Computed values

According to r²SCAN+rVV10, the reaction CF3COOH → O2CCF3* + H* on bare Ru(0001) (1.01 nm² cell) has a Bader charge of the reacting Ru atom at the transition state of 0.21 e and a Bader charge of the reacting H atom at the transition state of 0.13 e.